First-principles data

Compound; Symmetry; System; Functional; Remark; Result
ordered VI0.75Br1.25; Cm, no. 8; -; MACE-MPA-0+D3(BJ) (machine-learned potential); not the ground state; bulk modulus 14 GPa
CsRbTeF6; P3, no. 143; under biaxial strain of +1% in the (0001) plane, other dimensions fixed; r²SCAN+SOC; -; "energy relative to the unstrained cell 0.697 meV/atom; mean in-plane stress, positive in tension 0.581 GPa"